Calculated properties

SrLa2Pd3S4 [I-42d]; r2SCAN meta-GGA; volume: 21.1 Å³/atom
BaLaO [No. 129]; r2SCAN meta-GGA; volume: 39.0 Å³/atom
tetragonal Mg2O4Ti; DFT (PBEsol); volume: 10.7 Å³/atom
Al2W [No. 139]; DFT (PBEsol); volume: 15.1 Å³/atom